DFT results

[r2SCAN] La2SSeH2 (P-3m1): ΔHf = -1.81 eV/atom
[SCAN+rVV10] Ta₃W₅ (P4/mmm): volume = 16.2 Å^3/atom
[PBEsol] ZnN6 (C2), -2.4% biaxial strain in the (001) plane, other dimensions held: energy difference ΔE with respect to the unstrained lattice = 2.657 meV atom⁻¹, average in-plane normal stress (+ tensile, − compressive) = -1.335 GPa
[r2SCAN] InGaAlP3 (P3m1), +1.5% biaxial strain in the (0001) plane, other dimensions held: computed band gap Eg = 1.39 eV
[MACE-MPA-0 (machine-learned potential)] Cd₅Se₃Te₂ (R3m), -0.75% axial strain in the [0001] direction (remark: without LO-TO splitting): ω_max(Γ) = 180 1/cm
[DD-r2SCANH] tetragonal O₃PbTi, +2% strain along [100], no Poisson relaxation: computed band gap Eg = 3.45 eV
[HSE06] C₄HfMo₂Si (P3m1): average DOS within approximately ±0.2 eV of the Fermi level = 0.160 states/eV per atom
[rVV10] AsFS₅ (P1): hole effective mass mh* harmonically averaged over directions = 0.626 m0, polycrystalline shear modulus in the Voigt-Reuss-Hill approximation = 7.13 GPa, E_Hill = 18.91 GPa, Poisson's ratio (Voigt–Reuss–Hill average) = 0.326
[LAK] NiPZn (F4̄3m): average DOS within approximately ±0.2 eV of the Fermi level = 0.573 states/eV per atom, average Fermi velocity = 5.245 10⁵ m/s
[LDA] AlC₄Hf₂Ta (Pmmm): volume = 11.2 Å^3/atom
[MACE-MPA-0 (machine-learned potential)] Ba₃Lu₂O₇ (I4/mmm), biaxially strained by +2% in the (110) plane: energy difference ΔE with respect to the unstrained lattice = 5.800 meV atom⁻¹, average in-plane normal stress (+ tensile, − compressive) = 2.610 GPa
[PBEsol] AlLaSn₂ (P3̄m1): ΔHf = -0.42 eV/atom
[r2SCAN] AlSb, biaxially strained by +0.75% in the (110) plane: lowest zone-center optical phonon frequency (negative if imaginary) = 308.6 1/cm, average high-frequency dielectric constant = 10.28, zero-frequency electronic refractive index (directional average) = 3.207; vs lab value: unstrained AlSb (cubic, F-43m): electronic permittivity 9.88; unstrained AlSb (zincblende, F-43m): refractive index 3.4 (at 785 nm)
[HSE06] Ru, -1.5% axial strain in the [0001] direction: lowest zone-center optical phonon frequency (negative if imaginary) = 221.5 1/cm
[HSE06] Ba2Pt3Ga (Pmm2): computed band gap Eg = 0.00 eV
[PET-MAD-S 1.6 (machine-learned potential)] HfIrCu (Cmcm), -2.25% biaxial strain in the (010) plane: volume = 15.8 Å^3/atom